compound, space group, case, functional, remark, result, experimental value
defect chalcopyrite CdAl2Te4, -, -1.5% biaxial strain in the (001) plane, LDA, -, average volume per atom 30.1 Å3/atom, -
Ge2Bi2S2Te3, Cm, -, PBE, -, formation energy per atom -0.12 eV atom⁻¹, -
ordered WGe0.5Si1.5, Cm, -1% uniaxial strain along [001], r2SCAN+rVV10, "doubtful: the average over energy may be far from the value at the Fermi level itself, and can even change the other way", electronic DOS in a window of about ±0.2 eV centered on the Fermi energy 0.081 states/eV per atom, -
TaNbAsP, Imm2, +1.5% biaxial strain in the (010) plane, PBEsol, -, first-shell P bond distance (max.) 2.555 angstrom; (010) out-of-plane strain -1.387 %, -
LaYAl2O6, I-42m, -, PBEsol, -, directionally averaged hole effective mass (harmonic mean) 1.098 m0, -
MnAs, P6_3/mmc, -, LDA, -, electronic DOS in a window of about ±0.2 eV centered on the Fermi energy 0.783 states/eV per atom; average Fermi velocity 3.181 10⁵ m/s; spin polarization near EF -19.16 %; largest atomic spin magnetic moment 2.375 Bohr magnetons, "ordered moment 3.4 μB (NiAs type, for Mn)"
Ta2ZnSn, Pmmm, "+1.6% biaxial strain in the (001) plane, other dimensions held", PBE, without LO-TO splitting, highest phonon wavenumber at q = 0 (without LO–TO splitting) 178 cm^-1, -
K2AuAs, Cmcm, "+2% biaxial strain in the (001) plane, other dimensions held", PBEsol, -, lowest zone-center optical phonon frequency (negative if imaginary) 42.53 cm^-1, -
PbCdSSe, Amm2, -, rev-vdW-DF2, -, mass per unit volume 7.103 g/cm³; mean NN distance 2.750 angstrom; lattice constant a 4.309 angstrom; length of lattice vector b 4.014 angstrom; c-axis length 11.64 angstrom; Cd-site bond length averaged over the 5 nearest neighbours 2.894 angstrom, -
SrPbTi2O6, Fm-3m, on the lattice of BaSrTi2O6, MACE-MPA-0 (machine-learned potential), -, K0 158 GPa, -
CoCuIn3, P3m1, -, PBE, -, lowest zone-center optical phonon frequency (negative if imaginary) 96.80 cm^-1, -
Au2CuSn3, C2/m, -, r²SCAN, -, d_min(Au–first shell) 2.611 angstrom; first-shell Au bond distance (max.) 2.956 angstrom, -